Computed values

According to PBE0-D3(BJ)/SMD//B3LYP-D4, Si–Cl bond scission by OH⁻(aq) in the Si(SiH3)3–Cl cluster representing a halogen-etched Si surface (direct mechanism with no adduct intermediate, 6 additional explicit waters, etchant concentration 1 mol/L) (remark: this method missed its lab check; the change with temperature is unreliable; rough, as its top isn't a saddle) has a log10 of the per-bond transition state theory rate in s⁻¹ at 80 °C in 1 M etchant of 6.9.
At the ωB97M-V/C-PCM//B3LYP-D4 level, the Sc-N bond cleavage of ScCl2(H2O)-NHSc(OH)2(H2O) by aqueous H2O2 on a path conserving the O-O bond of H2O2, with ScCl2(H2O)-NHSc(OH)2(H2O) a cluster model of ScN (3 additional explicit waters, etchant concentration 1 mol/L, via initial coordination of the entering group to the metal) (remark: this method missed its lab check; the change with temperature is unreliable; rough, as its top isn't a saddle; the metal has fewer neighbors than in many solids, so may react far more easily than its film; the metal may hold too few waters; ωB97M-V's barriers on metals are below measured ones; forms with a further bridge, which can be much lower, were left out) shows a log10 of the per-bond transition state theory rate in s⁻¹ at 80 °C in 1 M etchant of 3.6.
According to ωB97M-V/C-PCM//B3LYP-D4, water-induced In–N bond scission in aqueous InF2(H2O)-NHIn(OH)2(H2O) (a molecular model of InN) (microsolvated by 3 additional waters, hydrolysis in pure water) (remark: this method missed its lab check; the change with temperature is unreliable; the metal has fewer neighbors than in many solids, so may react far more easily than its film; the metal may hold too few waters; ωB97M-V's barriers on metals are below measured ones; forms with a further bridge, which can be much lower, were left out) has a common logarithm of the transition-state theory (TST) rate per bond per second in pure water at 80 °C of 2.3 and a common logarithm of the transition-state theory (TST) rate per bond per second in pure water at 160 °C of 4.1.
At the r2SCAN-D4/SMD//B3LYP-D4 level, HF-induced splitting of MoO2(OH)-OMoO2OH (MoO3 model cluster) at its Mo–O bond under aqueous conditions (3 additional explicit waters, etchant concentration 1 mol/L, via initial coordination of the entering group to the metal) (remark: this method missed its lab check; the change with temperature is unreliable; the metal has fewer neighbors than in many solids, so may react far more easily than its film; the metal may hold too few waters; ωB97M-V's barriers on metals are below measured ones; forms with a further bridge, which can be much lower, were left out) shows a log10 of the per-bond transition state theory rate in s⁻¹ at 80 °C in 1 M etchant of 8.2.
At the r2SCAN-D4/SMD//B3LYP-D4 level, the cleavage of the Ge-H bond of GeH2(GeH3)-H (a cluster model of germanium) by HF2⁻ with NH4⁺ in aqueous solution (adduct-free direct pathway, 1 M etchant as a preformed complex, 3 added explicit waters) (remark: this method missed its lab check; the change with temperature is unreliable; ωB97M-V's barriers for Ge and SiGe are far above those from measured etch rates) shows a log₁₀(k_TST/s⁻¹) per bond (80 °C, [preassociated etchant] = 1 M) of -5.4.
At the PBE0-D3(BJ)/SMD//B3LYP-D4 level, cleavage of the Sn-O bond of a Sn(OH)3-OGa(OH)2(H2O) model cluster (oxide of In, Ga, Zn or Sn, e.g. IGZO, ITO) by H3PO4 in water (3 additional explicit waters, etchant concentration 1 mol/L, via initial coordination of the entering group to the metal) (remark: this method missed its lab check; the change with temperature is unreliable; a lower path may exist; the metal has fewer neighbors than in many solids, so may react far more easily than its film; the metal may hold too few waters; ωB97M-V's barriers on metals are below measured ones; forms with a further bridge, which can be much lower, were left out) shows a log10 of the per-bond transition state theory rate in s⁻¹ at 80 °C in 1 M etchant of 3.5 and a log10 of the per-bond transition state theory rate in s⁻¹ at 160 °C in 1 M etchant of 5.1.
At the ωB97M-V/SMD//B3LYP-D4 level, H2SO4-induced splitting of Si(OSiH3)2F-OSiH3 (SiO2 model cluster) at its Si–O bond under aqueous conditions (3 extra explicit H2O, [preassociated etchant] = 1 M, associative mechanism) (remark: this method missed its lab check) shows a log₁₀(k_TST/s⁻¹) per bond (25 °C, [preassociated etchant] = 1 M) of 0.0.
According to PBE0-D3(BJ)/SMD//B3LYP-D4, the aqueous oxidation of the Si-H bond of Si(SiH3)(SnH3)(OH)-H (a cluster model of SiGeSn) by peracetic acid (3 further explicit waters, etchant at 1 mol/L, multistep oxidation) (remark: this method missed its lab check; the change with temperature is unreliable) has a log10 of the per-bond transition state theory rate in s⁻¹ at 80 °C in 1 M etchant of -0.7.
At the LC-ωPBE-D3(BJ)/SMD//B3LYP-D4 level, acid hydrolysis of the Ti–O bond in the TiO2 cluster model Ti(OH)3-OTi(OH)3 by aqueous H3O⁺ (4 extra explicit H2O, [etchant] = 1 M, hydrolysis pathway) (remark: this method missed its lab check; the change with temperature is unreliable; the metal has fewer neighbors than in many solids, so may react far more easily than its film; the metal may hold too few waters; ωB97M-V's barriers on metals are below measured ones; forms with a further bridge, which can be much lower, were left out) shows a log10 of the per-bond transition state theory rate in s⁻¹ at 80 °C in 1 M etchant of 6.0 and a log10 of the per-bond transition state theory rate in s⁻¹ at 160 °C in 1 M etchant of 6.7.
At the LC-ωPBE-D3(BJ)/SMD//B3LYP-D4 level, the aqueous cleavage of the Si-C bond of SiF3-CF3 (a cluster model of a low-k film, as made or after a plasma) by HF2⁻ (3 further explicit waters, etchant at 1 mol/L, associative path) (remark: this method missed its lab check; the change with temperature is unreliable) shows a log10 of the per-bond transition state theory rate in s⁻¹ at 80 °C in 1 M etchant of -4.2.
According to PBE0-D3(BJ)/SMD//B3LYP-D4, the aqueous cleavage of the Si-O bond of Si(C(CH3)3)(OH)2-OSiH3 (a cluster model of a low-k film or a silane's monolayer) by acid hydrolysis with H3O⁺ (3 further explicit waters, etchant at 1 mol/L, associative path) (remark: this method missed its lab check; the change with temperature is unreliable; probably too high, as the hydronium must stay beside the bond) has a log10 of the per-bond transition state theory rate in s⁻¹ at 80 °C in 1 M etchant of -4.5 and a log10 of the per-bond transition state theory rate in s⁻¹ at 160 °C in 1 M etchant of -3.2.